Simulation summary

CKO5Pu [P6_3/mmc], neutral vacant O site (1-fold site), 48-atom cell by PBEsol -> mean radial displacement of the defect's first coordination shell (positive outward) 0.058 Å, max. displacement of host atoms 0.192 Å
Ba2BiCu3O6 [P4/mmm], neutral vacant Bi site, 48-atom cell by r2SCAN -> mean radial displacement of the defect's first coordination shell (positive outward) 0.177 Å, max. displacement of host atoms 0.199 Å
Mo3N6TiZr2 [P312], neutral vacant N site, 36-atom cell by r2SCAN -> mean radial displacement of the defect's first coordination shell (positive outward) 0.053 Å
AlAs2In3Sb2 [Pmm2], neutral In-on-Sb antisite defect (next to 4 In), 32-atom cell by r2SCAN -> mean radial displacement of the defect's first coordination shell (positive outward) -0.016 Å, max. displacement of host atoms 0.195 Å
ordered W0.125Mo0.875 [R-3m], neutral vacant W site, 32-atom cell by r2SCAN -> mean radial displacement of the defect's first coordination shell (positive outward) -0.015 Å, max. displacement of host atoms 0.029 Å
C4HgN4Rb2 [I4_1/amd], neutral C-on-N antisite defect, 44-atom cell by HSE06 -> mean radial displacement of the defect's first coordination shell (positive outward) 0.049 Å, max. displacement of host atoms 0.321 Å
Mo8Ga40Ge [R-3], neutral Ga vacancy (site 1 of 8), 49-atom cell by r2SCAN -> mean radial displacement of the defect's first coordination shell (positive outward) -0.088 Å, max. displacement of host atoms 0.118 Å
AgCr4AlS8 [F-43m], neutral Al-on-Cr antisite, 28-atom cell by r2SCAN (remark: not the ground state) -> mean radial displacement of the defect's first coordination shell (positive outward) -0.001 Å, max. displacement of host atoms 0.024 Å
bismuth triselenide (Bi2Se3) [P2_1/m], neutral Se-on-Bi antisite defect (site 2 of 2), 40-atom cell by r2SCAN -> mean radial displacement of the defect's first coordination shell (positive outward) 0.018 Å, max. displacement of host atoms 0.364 Å
HfMoNiTi [F-43m], neutral vacant Mo site, 32-atom cell by r2SCAN -> mean radial displacement of the defect's first coordination shell (positive outward) -0.065 Å, max. displacement of host atoms 0.181 Å
CuIn3La3Pd2 [P31m], neutral Cu-on-In antisite defect, 27-atom cell by r2SCAN -> mean radial displacement of the defect's first coordination shell (positive outward) -0.035 Å, max. displacement of host atoms 0.086 Å
Pd3Pt3Rh [R-3], neutral vacant Rh site, 28-atom cell by r2SCAN -> mean radial displacement of the defect's first coordination shell (positive outward) -0.036 Å, max. displacement of host atoms 0.052 Å